| Compound | Space group | Case | Method | Remark | Result |
|---|---|---|---|---|---|
| interstitial H in amorphous In-Ga oxide (In:Ga = 3:1) | - | 180-atom sample no. 4 | HISS + transition-state theory with r²SCAN prefactors | a learned potential made the glass; the activation energy is too high, to judge by measurements; corrected for the glass's own relaxation | log10 of the diffusivity's Arrhenius prefactor in cm²/s (charge +1, 100 to 400 °C) -1.9 |
| one Mo atom on free-standing monolayer 1H-MoS2 with two neighbouring empty S columns | - | - | rev-vdW-DF2 on r²SCAN+rVV10 geometries | not checked against measurements; a trap on the path costs more to leave; leaving the opening costs more | barrier to pass through the sheet from where it lands 1.52 eV |
| the reaction Si2H6* → SiH3SiH2* + H* on Ru(0001) precovered with 5.9 Cl per nm² | - | 1.02 nm² cell | RPBE//rev-vdW-DF2 | - | energy of the transition state relative to the gas-phase reactant -1.19 eV |
| W | Im-3m, no. 229 | ordered Pt-for-W substitution (1 per 16 W sites), neutral W15Pt cell of symmetry Pm-3m, in tension along [100], other stresses relaxed | RPBE | - | true tensile stress (at 15% tensile strain) 19.1 GPa; true tensile stress (at 17.5% tensile strain) 16.9 GPa |
| (10-11) surface of hexagonal (P-3m1) La2O3 | - | with water at a chemical potential of -1.5 eV from a free molecule's energy at 0 K, lowest termination found | r²SCAN+rVV10 | this method missed its lab check | surface energy 1.01 J/m² |
| the aqueous conversion of [Cr(C2H7NO)(C2H8NO)(OH)(H2O)2]³⁺ (octahedral, quartet, ligand bound by 2 alcohol OH and 1 amine N, protonated at amine N and coordinated alcohol O ×2) to [Cr(C2H7NO)2(H2O)4]³⁺ (octahedral, quartet, ligand bound by 2 amine N, protonated at alcohol O ×2) | - | balanced by liquid water; ligand, in any protonation state: ethanolamine | LC-ωPBE-D3(BJ)/SMD//B3LYP-D4 with no outer waters | not checked against measurements | standard Gibbs energy change at 25 °C 29.4 kJ/mol |
| Ta2O5 (amorphous) | - | reaction Ta-O + CH3OH → Ta-OCH3 + H-O of one molecule with one Ta-O bond, at one 1.84 Å bond picked as typical, with the attacked Ta bonded to 6 O, and the leaving O to 2 Ta at an angle of 145° to the bond | r²SCAN+rVV10 | a learned potential made the glass; other bonds change too; rough, as the saddle's unstable mode wasn't resolved; the attacked bond doesn't fully break; includes a lasting rearrangement of the glass; a higher saddle may lie on the way; the search may have missed a lower form | zero-point correction to the transition-state energy (relative to the free gas and the empty glass) 0.09 eV |
| (101)-oriented alpha-cristobalite SiO2 with 4.9 Q3 Si-OH surface sites per nm² | - | band of the O-H stretch of OH bonded to Si (one mode per cell) at the reacting site before the step O-SiMe3* + Si2Cl6 → O-Si(SiCl3)Cl2* + SiMe3Cl (earlier: SiMe3(NMe2) binds at O-H and loses NMe2 as HNMe2; SiCl3 = trichlorosilyl), 1.6 nm² cell | rev-vdW-DF2 | - | mean length of the stretching bonds 0.974 Å |
| Ge(001)-(2×1):Cl surface, apart from the reacting sites | - | reaction C2H4(g) → C2H4* (addition to dangling bonds; one C atom bonds to each site) at the two atoms of one dimer (bare Ge and bare Ge), 2.56 nm² cell | HSE06-D3(BJ)//r²SCAN+rVV10 with a ωB97M-V cluster correction | r2SCAN+rVV10 missed its lab check on barriers | activation barrier (from the adsorbed state) 0.57 eV; transition-state energy (relative to the separated reactants) -0.51 eV; reverse barrier 1.18 eV |
| sphalerite-structure AlN:(Zn,Sn) with 12.5 at.% Zn and 12.5 at.% Sn relative to all cations | - | stress-free, one quasi-random Al36Zn6Sn6N48 cell | r²SCAN+rVV10 | - | volume per cation site 22.17 Å³ |
| amorphous indium-zinc oxide (1:5 In:Zn) | - | O atom (bonded to 2 In and 2 Zn; 3.12 Å from the defect) at an O vacancy holding one H (charge +1; as H on metal; the missing O was bonded to 2 In and 1 Zn; nearest metals Zn at 2.0 Å, In at 2.1 Å, In at 2.5 Å, Zn at 2.8 Å and Zn at 3.2 Å) | DFT-r2SCAN | such values missed their lab check; a learned potential made the glass | quadrupole coupling C_Q of ¹⁷O -2.42 MHz; field-gradient asymmetry η 0.89 |
| 4H-SiC | - | Sc_Si-F_C, 4H polytype, charge -1, spin 1/2, on the hexagonal site of Si and the quasi-cubic site of C, about Cs symmetry, nucleus: Sc with 1 F at 2.02 Å and 3 C at 2.13 to 2.17 Å, part of the defect and with the most spin | PBEsol on HSE06 geometries | not checked against measurements | quadrupole coupling eQVzz/h of ⁴⁵Sc 11.6 MHz |